Calculated properties

Crystal  Space group  Case  Method  Result
orthorhombic KNaPdS2  Cmc21  neutral potassium self-interstitial, 50-site supercell  r²SCAN  max. displacement of host atoms 2.205 angstrom
monoclinic WO3  P21/c  Lu substituting for W (site 2 of 2), 1 in 8  RS-DDH  theoretical highest occupied to lowest unoccupied eigenvalue gap 2.000 eV; net spin magnetisation per cell 3 μB; highest spin moment of any atom 0.751 μB